DFT results

At the r2SCAN meta-GGA level, the rearranged defect that replaces one Al with Cl in Al6Re in Cmcm shows a distance of the Cl defect from the nearest ideal Al lattice position of 1.12 Å.